First-principles data

In1 La3 Ni1 S7 [No. 173]
functional: DFT (PBEsol)
M_tot per cell: 4 Bohr magnetons
largest local magnetic moment (spin contribution): 1.195 Bohr magnetons

Mg8LaZn4 [I4/mmm], neutral Zn-on-La antisite, 52-atom cell, from the pure elements
functional: DFT (PBEsol)
remark: doubtful
ΔE_f: 2.56 eV